DFT (r2SCAN) run on amorphous InGaZnO₄ generated with a cooling rate of 270 K/ps, Zn atom (bonded to 4 O; to 3 O without the defect; 2.83 Å from the defect) at interstitial H (charge -1; as a hydroxyl; nearest metals Zn at 2.6 Å, Zn at 2.7 Å, Zn at 2.8 Å, In at 2.9 Å and In at 3.3 Å) (remark: not checked against measurements; a learned potential made the glass; metals trap two of the electrons, and in HSE06 such forms are almost never as stable as charge +1; includes a lasting rearrangement of the glass; without the cell's charged background, about 0.2 eV higher per unit of positive charge; with the core hole its sign may differ) finished: Zn 1s binding energy shift in the initial-state approximation, relative to the Zn mean in the pristine film = 0.22 eV, Zn 1s binding energy shift without final-state effects, relative to the same atom in the absence of the defect = -0.48 eV